Calculated properties

According to SevenNet-l3i5+D3(BJ) (machine-learned potential), CBr2OS (P2_1/c) (remark: doubtful: it relaxed to a cell whose proportions differ from the given one's by over 8%) has a Hill-averaged shear modulus G_H of 3.12 GPa, a Hill Young's modulus E_H of 7.59 GPa and a Poisson's ratio (Hill) of 0.217.

At the EAM (force field) level, TaW7 (P4/mmm) shows a Hill-averaged shear modulus G_H of 144.9 GPa, a Hill Young's modulus E_H of 373.4 GPa, an elastic stiffness c11 of 491.5 GPa, an elastic stiffness c12 of 190.4 GPa, an elastic stiffness c13 of 202.8 GPa and an elastic stiffness c33 of 473.3 GPa.